DFT results

Task: estimate the DD-PBE0 on HSE06 geometries result for Hg on Ti's site in tetragonal SrTiO3 (space group I4/mcm) (charge -1, spin 1/2, about C1 symmetry, nucleus: Sr with 11 O at 2.54 to 2.91 Å, 3.41 Å from the atom with the most spin, mean of 2 alike) (remark: this charge is never the stable one; some of the distortion may be the host's own; the isotropic part lacks core polarization).
Answer: isotropic ⁸⁷Sr hyperfine coupling a 0.99 MHz and axial ⁸⁷Sr hyperfine coupling b (A∥ = a + 2b) 0.01 MHz

Task: estimate the PBEsol on HSE06 geometries result for Sr on Hf's site next to Ta on Hf's site in HfZrO4 (space group Pc) (polar orthorhombic phase, Hf and Zr in alternate (001) planes, charge -2, spin 1/2, about C1 symmetry, nucleus: Sr with 8 O at 2.26 to 3.08 Å, part of the defect, 3.52 Å from the atom with the most spin) (remark: the isotropic part lacks core polarization).
Answer: isotropic ⁸⁷Sr hyperfine coupling a 0.19 MHz and axial ⁸⁷Sr hyperfine coupling b (A∥ = a + 2b) -0.04 MHz